Compound & Space group & Functional & Remark & Result \\
\hline
Co1 Hf1 S3 & P2_1/m & HSE06+D3 & the magnetic order is undecided & largest atomic magnetic moment 2.52 μB; net magnetization 0.00 T \\
Cr2 Rb2 S1 Se2 & C2/m & r2SCAN+rVV10 & - & largest atomic magnetic moment 3.30 μB; net magnetization 0.00 T; min(E_non-FM) − EFM -101.9 meV per magnetic atom \\
Cl6 Cs4 Mn1 & P4/mnc & r2SCAN+U+rVV10 & the magnetic order is undecided & largest atomic magnetic moment 4.48 μB; net magnetization 0.15 T; min(E_non-FM) − EFM 0.0 meV per magnetic atom \\
Bi1 Ge1 O6 Ru1 & P312 & r2SCAN+rVV10 & - & largest atomic magnetic moment 1.49 μB; net magnetization 0.00 T; min(E_non-FM) − EFM -59.6 meV per magnetic atom \\
Ba2 Cu1 Ta1 Te5 & Pm & r2SCAN & - & largest atomic magnetic moment 0.49 μB; net magnetization 0.00 T; spin polarization ratio at the Fermi energy (absolute value) 0.00 % \\
Al2 Ca1 Mn1 O6 & C2 & r2SCAN+U & - & largest atomic magnetic moment 2.64 μB; net magnetization 0.00 T; min(E_non-FM) − EFM -1 meV per magnetic atom \\
Cu2O3 (copper sesquioxide) & R-3c & r2SCAN & - & largest atomic magnetic moment 0.83 μB; net magnetization 0.00 T; min(E_non-FM) − EFM -132.7 meV per magnetic atom \\
CmPS3 & P2_1/c & r2SCAN+rVV10 & - & largest atomic magnetic moment 6.67 μB; net magnetization 0.00 T; min(E_non-FM) − EFM -9 meV per magnetic atom \\
Co1 Te5 Ti2 & P-3m1 & r2SCAN+rVV10 & - & largest atomic magnetic moment 2.13 μB; net magnetization 0.06 T; spin polarization ratio at the Fermi energy (absolute value) 8 % \\
V3MoC4 & P63/mmc & r2SCAN & the magnetic order is undecided & largest atomic magnetic moment 0.19 μB; net magnetization 0.06 T; spin polarization ratio at the Fermi energy (absolute value) 42 %; min(E_non-FM) − EFM 1.1 meV per magnetic atom \\
Ga6 Mn1 N6 V11 & P31m & r2SCAN & - & largest atomic magnetic moment 3.15 μB; net magnetization 0.00 T; spin polarization ratio at the Fermi energy (absolute value) 0.00 %; min(E_non-FM) − EFM -6 meV per magnetic atom \\
Al1 B1 Co1 & Amm2 & r2SCAN & - & largest atomic magnetic moment 0.79 μB; net magnetization 0.00 T; spin polarization ratio at the Fermi energy (absolute value) 0.00 %; min(E_non-FM) − EFM -6 meV per magnetic atom \\
Pt1 S6 Sb1 V1 & P2_1/m & r2SCAN+rVV10 & - & largest atomic magnetic moment 1.48 μB; net magnetization 0.00 T; min(E_non-FM) − EFM -97 meV per magnetic atom \\
zircon-type gadolinium orthovanadate & - & r2SCAN & - & largest atomic magnetic moment 6.88 μB; net magnetization 0.00 T; min(E_non-FM) − EFM -1 meV per magnetic atom \\
W2O5 (tungsten(V) oxide) & C2/c & r2SCAN+U & - & largest atomic magnetic moment 0.38 μB; net magnetization 0.00 T; min(E_non-FM) − EFM -4 meV per magnetic atom \\
rutile molybdenum(IV) oxide & - & r2SCAN+U & - & largest atomic magnetic moment 1.24 μB; net magnetization 0.67 T; spin polarization ratio at the Fermi energy (absolute value) 100 % \\
Co1 Ge2 Pd1 & P2_1/m & r2SCAN & - & largest atomic magnetic moment 0.58 μB; net magnetization 0.00 T; spin polarization ratio at the Fermi energy (absolute value) 0.00 %; min(E_non-FM) − EFM -10.5 meV per magnetic atom \\
Ga2 Ir1 O6 & C2 & HSE06 & - & largest atomic magnetic moment 1.12 μB; net magnetization 0.00 T; min(E_non-FM) − EFM -41 meV per magnetic atom \\
CaCu3Os4O12 & Im-3 & r2SCAN+U & - & largest atomic magnetic moment 0.91 μB; net magnetization 0.00 T; spin polarization ratio at the Fermi energy (absolute value) 0.00 %; min(E_non-FM) − EFM -6 meV per magnetic atom \\
Cs(O2)2Cl & I4/mmm & r2SCAN & - & largest atomic magnetic moment 0.57 μB; net magnetization 0.00 T; min(E_non-FM) − EFM -7 meV per magnetic atom \\
Be1 Hf1 Ni1 S4 & Pnma & r2SCAN+rVV10 & - & largest atomic magnetic moment 1.39 μB; net magnetization 0.00 T; min(E_non-FM) − EFM -59 meV per magnetic atom \\
NiMo2O6 & Pbcn & r2SCAN+U & - & largest atomic magnetic moment 1.68 μB; net magnetization 0.00 T; min(E_non-FM) − EFM -13 meV per magnetic atom \\
Al1 Cr1 V1 & P-3m1 & r2SCAN & - & largest atomic magnetic moment 2.78 μB; net magnetization 0.25 T; spin polarization ratio at the Fermi energy (absolute value) 62 % \\
Cu4Mn3FeIn8O20 & Pm & r2SCAN+U & - & largest atomic magnetic moment 4.03 μB; net magnetization 0.00 T; min(E_non-FM) − EFM -56 meV per magnetic atom \\